Simulation summary

Within DFT-PBE, BaSrNb6O12 in R3m (remark: doubtful: it includes the strain energy of another functional's geometry) is found to have a formation enthalpy of -2.13 eV/atom.